First-principles data

ordered Sc2Mo0.5W0.5O6 [Amm2] | PET-OMAD-S (machine-learned potential) | Γ-point frequency of the computational cell's topmost phonon branch 981.4 cm⁻¹